Calculated properties

crystal & symmetry & method & remark & result \\
\hline
V2TiZnO8 & C2/m & HSE06 & - & magnetic moment per atom 0.0 μB per atom \\
La5CTe4(001) surface & I4/m & r2SCAN & on (001), with the saddle 0.43 eV below the gas & kinetic barrier to dissociative adsorption of NH3 gas with the r2SCAN meta-GGA 0.00 eV \\